DFT-HSE06 run on TaMo5 (#164) finished: E_f = -0.08 eV/atom